Calculated properties

* AlRu in Pm-3m, Si impurity, chemical potentials bounded by the elemental phases or spontaneous vacancy formation, competing compounds not considered: RPBE on r2SCAN geometries (remark: the same calculation in r2SCAN missed its lab check; this route is in doubt) equilibrium activation energy of diffusion by Ru vacancies, from its most stable site (Ru-rich) 4.81 eV, equilibrium activation energy of diffusion by Al vacancies, from its most stable site (Ru-rich) 5.10 eV, equilibrium activation energy of diffusion by Ru vacancies, from its most stable site (Al-rich) 1.18 eV, equilibrium activation energy of diffusion by Al vacancies, from its most stable site (Al-rich) 6.55 eV
* RuTi in Pm-3m, dissolved Co, rich limits set by the pure elements or spontaneous vacancies, ignoring other compounds: r2SCAN (remark: this method missed its lab check; this route is in doubt) equilibrium activation energy of diffusion by Ru vacancies, from its most stable site (Ru-rich) 7.70 eV, equilibrium activation energy of diffusion by Ti vacancies, from its most stable site (Ru-rich) 5.09 eV, equilibrium activation energy of diffusion by Ru vacancies, from its most stable site (Ti-rich) 5.36 eV, equilibrium activation energy of diffusion by Ti vacancies, from its most stable site (Ti-rich) 9.54 eV